Task: estimate the r2SCAN+rVV10 with HSE06 band edges result for Fm-3m NaCl(100) on P21/c Ca3WO6(001).
Answer: valence band discontinuity ΔEv (positive if higher in NaCl) -0.901 eV and conduction band discontinuity ΔEc (positive if higher in NaCl) 1.17 eV

Task: estimate the r2SCAN+rVV10 with HSE06 band edges result for the cubic SrSe (100)/cubic PbSe (100) heterojunction.
Answer: valence band discontinuity ΔEv (positive if higher in SrSe) -1.15 eV and conduction band discontinuity ΔEc (positive if higher in SrSe) 1.48 eV